When a Co3WN4(210) slab in Pmn21, #31 is calculated with PET-MAD, the MLIP molecular adsorption energy of NH3 (MLIP-relaxed structures) is -1.27 eV.